Computed values

Q: What does PBE give for Sr2TiSnO6 [P4/m] (-1.5% biaxial strain in the (110) plane)?
A: The conduction-band effective mass is 0.46 mₑ.